Simulation summary

An O atom (bonded to 1 Ga and 3 Zn; 2.83 Å from the defect) at an O vacancy (charge +2; the missing O was bonded to 1 In and 3 Zn; nearest metals Zn at 1.9 Å, Zn at 2.1 Å, In at 2.2 Å, Zn at 2.5 Å and Zn at 3.6 Å) in non-crystalline In–Ga–Zn oxide with [In]:[Ga]:[Zn] = 1:1:4 was studied in HSE06 on r²SCAN geometries (remark: such values missed their lab check; a learned potential made the glass), where its ¹⁷O QCC (C_Q) equals -4.14 MHz.
An O atom (bonded to 3 In at 2.07 to 2.08 Å) in non-crystalline In–Ga–Zn oxide with [In]:[Ga]:[Zn] = 3:1:1 (non-defective cell, melt-quench realization 2) was studied in HSE06 on r²SCAN geometries (remark: such values missed their lab check; a learned potential made the glass), where its ¹⁷O QCC (C_Q) equals 5.30 MHz.
Within r2SCAN, an O atom (bonded to 1 In, 1 Ga and 1 Zn at 1.87 to 2.10 Å) in non-crystalline In–Ga–Zn oxide with [In]:[Ga]:[Zn] = 1:3:2 (non-defective cell, melt-quench realization 3) (remark: such values missed their lab check; a learned potential made the glass) is found to have a ¹⁷O QCC (C_Q) of 4.45 MHz and a quadrupole asymmetry parameter η of 0.87.
An O atom (bonded to 1 Ga and 3 Zn; 3.80 Å from the defect) at interstitial H (charge +1; as a hydroxyl; nearest metals Zn at 2.4 Å, Zn at 2.5 Å, Zn at 2.6 Å, Zn at 2.8 Å and Zn at 2.9 Å) in amorphous In-Ga-Zn oxide (In:Ga:Zn = 1:3:6) was studied in LAK on r²SCAN geometries (remark: such values missed their lab check; a learned potential made the glass; includes a lasting rearrangement of the glass; the sign means little, as η is near 1), where its ¹⁷O QCC (C_Q) equals 1.92 MHz.